Simulation summary

crystal	system	method	remark	result
clean AlN(10-10) slab	B atom (bonded to 3 F, and to N of the surface) of intact adsorbed BF3, coverage 1.08 per nm²	r2SCAN ΔSCF on r2SCAN+rVV10 geometries	not checked against measurements; at best metastable, as a reacted form is lower; a bond of the surface opens	B 1s chemical shift referenced to the boron atom bonded to 3 F in the free BF3 molecule -3.74 eV; initial-state component of the B 1s binding energy shift with respect to B coordinated by 3 F atoms in gaseous BF3 -0.78 eV; final-state effect on the B 1s core-electron binding energy shift from B bonded to 3 F in gaseous BF3 -2.96 eV
Zr at the coincidence interface of Rh(111) with Al-terminated α-Al2O3(0001)	one solute atom per 0.75 nm², matched at 3:1 surface cells, rotated by 30°, Al2O3 strained by -2.2% and -2.2%	DFT-PBEsol	not checked against measurements; an idealized interface, with no sites tried inside the Al2O3; the cell's two interfaces act on each other across the thin layer; a lower structure may exist; a lower, rearranged form isn't counted	ΔE_seg for the most stable segregation site, bulk Rh substitutional reference (negative = attractive) -0.36 eV